At the N12 level, a neutral Te vacancy (8-fold site) in CsMnTe2 (P-1) (32-atom cell, from the pure elements) (remark: doubtful: it includes the strain energy of another functional's geometry) shows a formation energy E_f of 1.02 eV.